At the transition-state theory on optB88-vdW//r²SCAN+rVV10 (no better than guessing on published processes) level, the initial uptake of MoCl5 after the inhibitor butanal (100 Pa; a full layer wherever it stays) on bare Mo(110) versus amorphous TiO2 with 4.1 OH per nm² (precursor at 10 Pa) (remark: r2SCAN+rVV10 missed its lab check on sticking probabilities; first steps on ideal surfaces, not a film's selectivity; one patch of a glass that a learned potential made; the limits are for a further step that takes 1 s or no time; this approach missed its lab check on selectivity; uptake on Mo(110) is rough; uptake on TiO2 is rough) shows a lower estimate of log10 of the relative uptake rate, Mo(110) vs. TiO2, at T = 250 °C of -3.0, a lower estimate of log10 of the relative uptake rate, Mo(110) vs. TiO2, at T = 400 °C of -6.2, a lower estimate of log10 of the relative uptake rate, Mo(110) vs. TiO2, at T = 550 °C of -7.7, an upper bound of log_10(r_Mo(110)/r_TiO2), r = uptake rate, at 250 °C of 0.0, an upper bound of log_10(r_Mo(110)/r_TiO2), r = uptake rate, at 400 °C of -1.8 and an upper bound of log_10(r_Mo(110)/r_TiO2), r = uptake rate, at 550 °C of -1.6.